Computed values

r²SCAN+rVV10 gives HfIBr (Pnma) an average volume per atom of 28.2 Å3/atom.

r2SCAN meta-GGA predicts that monoclinic CrPtSr2O6 (P21/c) has an average volume per atom of 11.8 Å3/atom.

r2SCAN meta-GGA predicts that LiAlS2 (Pna21) has an average volume per atom of 19.8 Å3/atom.

GGA-PBE gives monoclinic ScMnLa2O6 (P21/c) an average volume per atom of 13.0 Å3/atom.